Crystal; Space group; Method; Lattice parameter a [angstrom]; Unit-cell edge length b [angstrom]; Cell length c [angstrom]; Mass density [g/cc]; Mean NN distance [angstrom]; Conventional unit cell angle β [deg]
ZrTiTe3; P21/m; r²SCAN; 7.195; 3.965; 9.905; 6.345; 2.808; 104.8